Computed values

| formula | space group | case | method | remark | result |
|---|---|---|---|---|---|
| reaction Ta(CH3)3Cl2(g) + 6 SiH3Cl(g) → TaSi2(s) + 3 SiH2Cl2(g) + SiCl2(g) + 9/2 H2(g) + 3 CH4(g) | - | - | optB88-vdW//rev-vdW-DF2 | this method missed its lab check, putting depositions too far uphill | ΔE_elec of reaction -2.46 eV; Gibbs free energy of reaction at 200 °C and 1 bar partial pressure of each gas -4.55 eV; Gibbs free energy of reaction at 300 °C and 1 bar partial pressure of each gas -4.99 eV; Gibbs free energy of reaction at 400 °C and 1 bar partial pressure of each gas -5.42 eV |
| the aqueous equilibrium [In(H2PO4)(H2O)5]²⁺ + H2PO4⁻ ⇌ [In(H2PO4)2(H2O)4]⁺ + H2O | - | ligand, in any protonation state: phosphate | r2SCAN-D4/SMD//B3LYP-D4 with no outer waters | the same calculation in ωB97M-V/SMD missed its lab check; the method's mean absolute error on like measurements is 8.8 log units | base-10 logarithm of the binding constant K at 25 °C 8.5 |
| monoclinic zirconium dioxide | No. 14 | carbon atom occupying an oxygen lattice site, charge +2, spin 1, on the O site with 3 Zr at a mean 2.09 Å, about C1 symmetry, nucleus: Zr with 6 O at 2.09 to 2.26 Å and 1 C at 2.37 Å, 2.37 Å from the atom with the most spin | PBEsol on HSE06 geometries | this charge is never the stable one; the ground state is unsure; the isotropic part is numerically unsure by about 3 MHz; the isotropic part lacks core polarization | ⁹¹Zr Fermi contact term A_iso -34.6 MHz |
| titanium disilicide | No. 70 | brittle cleavage parallel to the (010) crystallographic plane, C54 crystal, b axis shortest and c longest, split between planes spaced 1.20 Å, leaving titanium and silicon outermost on each half | r2SCAN+rVV10 on r2SCAN geometries | not checked against measurements | relaxed work of separation W_sep in the 1×1 surface cell (both surfaces combined) 4.79 J/m²; unrelaxed work of separation (both surfaces combined) 5.07 J/m²; maximum traction under rigid separation (estimated at the r2SCAN peak-traction opening) 33.6 GPa |
| gas-phase electron-impact dissociative ionization SiClBr3 + e⁻ → Br⁺ + SiClBr2 + 2e⁻ | - | - | r2SCAN-D4//ωB97X-D3(BJ) | not checked against measurements | thermodynamic energy threshold E_thr at 0 K 15.52 eV |
| α-aluminum oxide | No. 167 | calcium atom occupying an aluminum lattice site | r2SCAN with HSE06 band edges + a polaron self-interaction correction | the host's gap may be too narrow; this method missed its lab check | acceptor ionization energy (-/0) 1.85 eV; (-/0) level's depth below the conduction band minimum 6.26 eV |
| a (001) superlattice of rutile TiO2 and SnO2 | - | 5 and 1 cation planes in turn, stress-free, space group Cmcm | HSE06 on r2SCAN+rVV10 geometries | not checked against measurements; the rutile cell can't hold a distortion that may lower it | computed VBM–CBM gap 3.5 eV |
| single Zn-for-Mo substitution 3.1 Å under the terminating Si plane of tetragonal MoSi2(112) | - | - | BEEF-vdW on rescaled rev-vdW-DF2 geometries | the same calculation in rev-vdW-DF2 missed its lab check on pure metals | substitutional formation energy E_form (Zn supplied by solid zinc, Mo removed to solid molybdenum) 3.04 eV; solute segregation energy (zero at the corresponding site 5.0 Å deep, negative where this site is more stable) -0.43 eV |
| amorphous In-Ga-Zn oxide (In:Ga:Zn = 1:3:2) | - | O atom (neighbours Ga at 1.90 Å (which has 3 O), Ga at 1.91 Å (4 O), Zn at 2.17 Å (5 O), In at 2.19 Å (5 O); 2.96 Å from the defect) at an O vacancy (charge 0; the missing O was bonded to 1 In and 2 Ga; nearest metals Ga at 1.5 Å, Ga at 1.6 Å, In at 2.7 Å, Zn at 3.3 Å and In at 3.5 Å), 1 eV broadening, energy scale calibrated to ZnO's measured peak | LAK with a full core hole on r2SCAN geometries | not checked against measurements; a learned potential made the glass | absolute height of the 1st of 2 peaks in the oxygen K-edge absorption spectrum 1.10 Mb; O K-edge absorption cross section at the 2nd of 2 peaks 0.35 Mb |
| gas-phase dissociative electron attachment e⁻ + BMe2(OH) → BMe(OH)⁻ + CH3 | - | - | r2SCAN-D4//ωB97X-D3(BJ) | not checked against measurements | thermodynamic energy threshold E_thr at 0 K 4.12 eV |
| reaction Rh(EtCp)(chd)(g) + 9/4 CH3OH(g) → Rh(s) + 13/2 C2H4(g) + 9/4 CO(g) | - | chd: 1,3-cyclohexadiene | r2SCAN+rVV10//rev-vdW-DF2 | this method missed its lab check, putting depositions too far uphill | ΔE_elec of reaction 5.64 eV; Gibbs free energy of reaction at 200 °C and 1 bar partial pressure of each gas 0.69 eV; Gibbs free energy of reaction at 300 °C and 1 bar partial pressure of each gas -0.22 eV; Gibbs free energy of reaction at 400 °C and 1 bar partial pressure of each gas -1.13 eV |
| ZrO2 in the polar orthorhombic Pca2_1 structure with Nb replacing 12.5% of the cations and 3.12% of the cation sites left empty for charge compensation | - | σ = 0, Zr27Nb4O64 SQS (one configuration), lowest path found for P reversal of 32 f.u., no constraint on the path | HSE06 on r2SCAN+rVV10 geometries | - | computed VBM–CBM gap (at the transition state) 4.7 eV |
| a-SrTiO3 | - | reaction Sr-O + H2O → Sr-OH + H-O of one molecule with one Sr-O bond, one 2.63 Å bond, chosen for its low-lying saddle point, between the attacked Sr (bonded to 7 O) and the leaving O (bonded to 1 Ti and 3 Sr, at 90°, 118° and 145° to the bond) | r2SCAN+rVV10 | not checked against measurements; a learned potential made the glass; other bonds change too; the search is unsure in glasses with a metal | initial-state energy (molecule next to the bond) referenced to the free gas and the bare glass -1.12 eV |
| polar o-ZrO2 with 3.12% of the cations replaced by Ca and 1.56% of the O sites left vacant as compensation | - | (111) film, -2% epitaxial strain, one Zr31CaO63 SQS supercell | HSE06 on r2SCAN+rVV10 geometries | not checked against measurements | computed VBM–CBM gap (counting any defect levels) 5.1 eV |
| La-Mg-Cu compound LaMg4Cu | No. 189 | at the r2SCAN equilibrium geometry | HSE06 + Boltzmann transport with a constant mean free path | the same calculation in r2SCAN missed its lab check; so anisotropic that a polycrystal's value can lie far from the mean | Hall carrier density at 295 K from the absolute value of the average Hall coefficient 1.53 ×10²² cm⁻³; ratio of Hall mobility to mean free path (in nm) at 295 K 2.15 cm²/(V s) |
| clean amorphous InGaZnO4 | - | Cl atom (bonded to Si, and to In of the surface) of intact adsorbed Si2Cl6, θ = 0.86 nm⁻² | PBEsol ΔSCF on r2SCAN+rVV10 geometries | not checked against measurements; one small patch, and a learned potential made the glass; at best metastable, as a reacted form is lower | Cl 2p3/2 core-electron binding energy shift (ΔCEBE) relative to Cl bound to Si in an isolated Si2Cl6 molecule -0.75 eV |